ordered CdPtSi₀.₇₅Ge₀.₂₅ (Pm, no. 6) was studied in WC (remark: doubtful: it includes the strain energy of another functional's geometry), where its energy of mixing from CdPtSi and CdPtGe in the Pnma structure equals -0.158 meV/atom.